{"formula": "InAlSb2", "sg": "P-4m2", "case": "at 8 gigapascals", "xc": "WC", "theoretical minimum direct band gap [eV]": 1.083}
{"formula": "Li4SrSe2Cl2", "sg": "P4/mmm", "xc": "PBE0@PBE", "theoretical minimum direct band gap [eV]": 4.865}
{"formula": "ilmenite potassium metaantimonate", "xc": "r2SCAN", "theoretical minimum direct band gap [eV]": 3.799}
{"formula": "Pb2HfTiO6", "sg": "P4mm", "case": "biaxially strained by +3% in the (001) plane", "xc": "PBEsol", "theoretical minimum direct band gap [eV]": 2.479}